DFT results

When an O atom (bonded to 2 In and 1 Zn; 3.58 Å from the defect) at an O vacancy (charge 0; the missing O was bonded to 2 In, 1 Ga and 1 Zn; nearest metals In at 1.7 Å, Zn at 1.9 Å, Ga at 2.1 Å, In at 2.7 Å and Zn at 3.7 Å) in a-InGaZnO (In:Ga:Zn = 2:1:3) is calculated with r2SCAN (remark: such values missed their lab check; a learned potential made the glass), the ¹⁷O quadrupole coupling constant (C_Q) is 4.87 MHz and the asymmetry parameter η of the electric field gradient tensor is 0.61.
When the reaction Si-O + HCl → Si-Cl + H-O of one molecule with one Si-O bond in amorphous SiO2 of ordinary density, built by bond switching (at one 1.61 Å bond picked as typical, with the attacked Si bonded to 4 O, and the leaving O to 2 Si at an angle of 146° to the bond) is calculated with PBE0-D3(BJ) on r2SCAN+rVV10 geometries (remark: barely checked against measurements; the glass is a bond-switching model; probably about 0.2 eV too low, to judge by coupled cluster on molecules; the attacked bond doesn't fully break), the E$_{TS}$ (vs. free gas + empty glass) is 1.83 eV and the activation barrier ΔE‡ referenced to the molecule's most stable precursor state at the bond is 1.10 eV.
We ran r2SCAN+rVV10 on the band of the antisymmetric Mo-O stretch of O bonded to Mo and Rh (one mode per cell) at the reacting site after the step MoO2Cl2 → MoO2Cl* + Cl* on bare Rh(111) surface (cell area 1.0 nm²) (remark: such values missed their lab check in r2SCAN+rVV10; the product may have lower forms) and found that its harmonic frequency is 793 1/cm.
When an O atom (of a hydroxyl; neighbours Ga at 1.91 Å (which has 4 O), Ga at 1.93 Å (5 O); H at 0.983 Å; 0.98 Å from the defect) at interstitial H (charge +1; as a hydroxyl; nearest metals Ga at 2.4 Å, Ga at 2.4 Å, Ga at 2.8 Å, Zn at 2.9 Å and Ga at 3.0 Å) in amorphous In-Ga-Zn oxide (In:Ga:Zn = 1:4:1) is calculated with HSE06 ΔSCF on r2SCAN geometries (remark: a learned potential made the glass; without the cell's charged background, about 0.2 eV higher per unit of positive charge), the O 1s binding energy relative to the average for oxygen in the defect-free film is 1.86 eV.
We ran PBEsol on HSE06 geometries on the complex formed by Hf-site Zr and H at an interstitial site in monoclinic hafnia [P2$_1$/c] (charge 0, spin 1/2, about C1 symmetry, nucleus: O with 3 Hf at 2.13 to 2.21 Å and 1 Zr at 2.21 Å, 2.21 Å from the atom with the most spin) (remark: this charge is never the stable one) and found that its a$_{iso}$(¹⁷O) is -0.08 MHz, its A$_{dip}$(¹⁷O) (A∥ = A$_{iso}$ + 2A_dip) is -2.77 MHz, its oxygen-17 quadrupole coupling constant (QCC) is -0.76 MHz and its site spin magnetisation (Voronoi-cell integration) is 0.035 electrons.
We ran r2SCAN on a Zn atom (bonded to 5 O; 3.86 Å from the defect) at interstitial H (charge -1; as a hydroxyl; nearest metals Zn at 2.4 Å, Zn at 2.5 Å, Zn at 2.5 Å, Zn at 2.8 Å and Zn at 3.1 Å) in amorphous Ga-Zn oxide (Ga:Zn = 1:5) (remark: not checked against measurements; a learned potential made the glass; it may ionize in a larger cell; metals trap two of the electrons, and in HSE06 such forms are almost never as stable as charge +1; without the cell's charged background, about 0.2 eV higher per unit of positive charge; with the core hole its sign may differ) and found that its initial-state Zn 1s core-level binding energy shift relative to the Zn average in the defect-free film is -0.23 eV and its initial-state Zn 1s core-level shift (CLS) from the same atom's binding energy in the pristine structure is 0.16 eV.
We ran HSE06 on the complex formed by a substitutional Mg atom and a substitutional O atom in diamond (carbon) (charge +1, spin 3/2, about Cs symmetry, nucleus: Mg with 1 O at 1.72 Å and 10 C at 1.87 to 2.58 Å, part of the defect, 2.35 Å from the atom with the most spin) (remark: the ground state is unsure) and found that its C$_Q$(²⁵Mg) is -23.1 MHz, its η$_Q$ is 0.30, its site spin magnetisation (Voronoi-cell integration) is 0.132 electrons, its s-orbital spin population in the atom's PAW sphere is -0.008 electrons, its spin-up minus spin-down p occupation in the atom's PAW sphere is 0.063 electrons and its d-orbital spin population in the atom's PAW sphere is 0.040 electrons.
When the complex formed by N-site P and N-site P in wurtzite gallium nitride [P6$_3$mc] (charge +1, spin 1/2, about Cs symmetry, nucleus: Ga with 2 N at 1.87 Å and 2 P at 2.23 Å, 2.23 Å from the atom with the most spin) is calculated with PBEsol on HSE06 geometries (remark: this charge is never the stable one; the isotropic part lacks core polarization), the A$_{iso}$(⁶⁹Ga) is -35.0 MHz and the dipolar hyperfine coupling T(⁶⁹Ga) (A∥ = A$_{iso}$ + 2T) is 21.8 MHz.
We ran r2SCAN+rVV10 on a single Au adatom on Ru(0001) under 3% of biaxial tension and found that its d$_{min}$(adatom–Ru) at the saddle point of the lowest-energy hopping path is 2.62 Å, its elevation above the unadsorbed surface's outermost atom at the activated state of the easiest hop is 2.17 Å, its net Bader charge at the saddle point of the lowest-energy hopping path is -0.30 e and its magnitude of the adatom's Hirshfeld magnetic moment (spin only) at the easiest hop's transition state is 0.00 Bohr magnetons.
We ran LDA on Pr-doped antipolar orthorhombic Pbca HfO$_2$ with 12.5% Pr on the cation sites and 3.12% charge-compensating O vacancies on the O sites (no applied stress, one SQS realization with cell contents Hf$_{28}$Pr$_4$O$_{62}$) (remark: not checked against measurements) and found that its shortest lattice parameter of the pseudocubic cell is 5.043 Å, its second-longest pseudocubic lattice parameter is 5.096 Å and its longest pseudocubic lattice constant is 5.168 Å.
When S_C with additional H in the near-interface region of SiO$_2$/4H-SiC(11-20) (interface 1, 2.2 Å inside the 4H-SiC) is calculated with HISS (remark: one site in one model; a metastable level in HSE06; the same calculation in HSE06 missed its lab check), the (+1/0) charge transition level above the VBM of 4H-SiC is 3.58 eV and the (0/-1) charge transition level above the VBM of 4H-SiC is 3.01 eV.
When an O atom (bonded to 3 Zn at 1.98 to 2.08 Å and 1 In at 2.15 Å; 2.9 Å from the defect's centre; 5.7 Å into the amorphous InGaZn4O7 from the interface) at an O vacancy (charge 0; 5.5 Å into the amorphous InGaZn4O7 from the interface) in a stack of non-crystalline HfO$_2$ layer over a non-crystalline InGaZn$_4$O$_7$ underlayer is calculated with HSE06 (remark: one small model of the interface), the IAO atomic charge of oxygen in the electronic ground state is -1.20 e.
When Zn on Al's site next to Zn on Al's site in α-Al2O3 [R-3c] (in its lowest form at each charge) is calculated with HSEsol (remark: the supercell may bias an open shell's anisotropy; not checked against measurements), the lowest eigenvalue of the elastic dipole tensor in charge state 0 (positive for lattice expansion) is 10.3 eV, the middle principal value of the elastic dipole tensor P$_{ij}$ at q = 0 (positive = expands the crystal) is 15.8 eV and the largest principal value of the elastic dipole tensor in charge state 0 (positive for lattice expansion) is 18.0 eV.
When interstitial P in TiSi2 [Fddd] (another low site, P takes a site of Si and pushes that atom out, P next to 5 Ti and 8 Si, host Si displaced off the lattice sites, 0.04 Å from the nearest ideal Si site) is calculated with r2SCAN+rVV10 on rescaled r2SCAN geometries (remark: not checked against measurements; the lowest interstitial has a host atom off its site, which may take a high barrier to reach), the energy relative to the most stable r2SCAN site (P with 5 Ti and 9 Si neighbors, host Si displaced off the lattice sites) excluding zero-point energy is 0.01 eV.
We ran DD-PBE0 on HSE06 geometries on N on As's site next to Se on As's site in zinc-blende GaAs [F-43m] (charge 0, spin 1/2, about Cs symmetry, nucleus: N with 4 Ga at 2.04 to 2.07 Å, part of the defect, 2.04 Å from the atom with the most spin) (remark: this charge is never the stable one; the cell is far too small for this state) and found that its a$_{iso}$(¹⁴N) is 125 MHz, its ¹⁴N dipolar HFCC A$_{dip}$ (A∥ = A$_{iso}$ + 2A_dip) is 0.40 MHz, its ¹⁴N NQCC is -0.15 MHz and its site spin magnetisation (Voronoi-cell integration) is 0.059 electrons.
We ran BEEF-vdW + harmonic transition-state theory on rescaled rev-vdW-DF2 geometries and vibrations on inward diffusion of S at the Al-terminated Al3Ta(110) surface (1.4 S atoms/nm², from its most stable site on the surface to that 2.15 to 5 Å deep) (remark: not checked against measurements; the saddle leads to a state with a displaced host atom) and found that its log₁₀[k(200 °C)/s⁻¹] is -54.8, its log₁₀[k(300 °C)/s⁻¹] is -43.0 and its log₁₀[k(400 °C)/s⁻¹] is -34.8.
When Ge diffusion by exchange with a vacancy in niobium trialuminide [I4/mmm] (substituting for Al, as a complex with a vacant Al site) is calculated with RPBE on r2SCAN geometries (remark: the same calculation in r2SCAN missed its lab check), the activation energy for diffusion with a frozen-in vacancy concentration is 0.69 eV.
We ran r2SCAN on non-polar orthorhombic (Pbcn) HfO2 with La on 12.5% of the cation sites and compensating vacancies on 3.12% of the O sites, with the dopants clustered on neighbouring sites (no applied stress or strain, modeled with a Hf$_{28}$La$_4$O$_{62}$ cell) (remark: not checked against measurements) and found that its shortest lattice parameter of the pseudocubic cell is 5.002 Å, its second-longest pseudocubic lattice parameter is 5.259 Å and its longest pseudocubic lattice constant is 5.705 Å.
We ran r2SCAN ΔSCF on a Ga atom (neighbours O at 1.84, 1.85, 1.90 and 1.92 Å; nearest metal Ga at 2.95 Å; 1.72 Å from the defect) at an O vacancy (charge +2; the missing O was bonded to 3 Ga; nearest metals Ga at 1.7 Å, Ga at 2.1 Å, Ga at 2.8 Å, Ga at 3.1 Å and Ga at 3.6 Å) in amorphous Ga$_2$O$_3$ (a-Ga$_2$O$_3$) (remark: not checked against measurements; a learned potential made the glass; includes a lasting rearrangement of the glass; without the cell's charged background, about 0.2 eV higher per unit of positive charge) and found that its Ga 2p binding energy relative to the average for gallium in the defect-free film is 1.25 eV.
When the bimolecular gas-phase abstraction step GeH$_3$ + NiCl$_2$ → GeH$_3$Cl + NiCl is calculated with transition-state theory with Eckart tunneling on PBE0-D3(BJ)//ωB97X-D3(BJ) (remark: not checked against measurements; in ωB97M-V at 300 °C it's limited by collisions, so only an upper bound; overstated, as the saddle lies below the reactants), the log10(k$_∞$/cm³ molecule⁻¹ s⁻¹) at 100 °C is -9.5, the log10(k$_∞$/cm³ molecule⁻¹ s⁻¹) at 200 °C is -9.4, the log10(k$_∞$/cm³ molecule⁻¹ s⁻¹) at 300 °C is -9.4 and the log10(k$_∞$/cm³ molecule⁻¹ s⁻¹) at 400 °C is -9.4.
We ran RPBE on rescaled r2SCAN geometries on a single S atom inserted into amorphous MoN (one periodic cell, bottleneck saddle of the easiest infinite path, local environment N (1.91 Å), Mo (2.31, 2.33, 2.33, 2.61, 2.90 Å), ZPE-uncorrected) (remark: not checked against measurements; a most stable site has a host atom moved to another place, and a lower one may have been missed; for H in metallic glasses such barriers are mostly above the measured ones; a learned potential made the glass) and found that its diffusion activation energy is 3.19 eV.
When the etch step *TaF3 + *F → TaF4(g) (the Ta is an adatom, and takes F from the terrace) on Ta(110) with 7.3 F/nm² on the terrace (1.23 nm² surface cell) is calculated with r2SCAN+rVV10 (remark: not checked against measurements; the open-shell product is less sure), the reaction energy to the separated products is 2.67 eV, the product desorption energy is 2.81 eV and the ΔE$_{des}$ of the volatile product from its most stable adsorbed configuration located is 3.66 eV.
When P-4m2 InAlP$_2$ doped with 1.4×10²¹ cm⁻³ Zn (12.5% of the Al sites) (atomically ordered alloy, neutral dopants on a regular lattice, r2SCAN cell of the dopant-free crystal, SOC off) is calculated with TASK on r2SCAN geometries (remark: the same calculation in HSE06 missed its lab check), the Drude effective mass for an equal density of holes in the rigid bands of the undoped host is 0.676 m0 and the unscreened Drude plasma frequency of the pure host with equivalent rigid-band hole doping is 1.67 eV.
We ran DD-RSH-CAM on Zn-site Bi in zinc-blende ZnSe [F-43m] (remark: a lower state may be missing) and found that its ZPL energy for hole capture by the 0 charge state is 2.35 eV, its E$_{rel}$ (h⁺ capture at q = 0) is 0.54 eV, its mean phonon energy E$_{ph}$ for capture of a hole by the 0 charge state is 16 meV, its lower bound on the HR factor for hole capture at charge 0 is 33.9, its classical barrier height E$_b$ for nonradiative h⁺ capture at q = 0 is 1.51 eV and its vertical emission energy for radiative hole capture by the 0 state is 1.81 eV.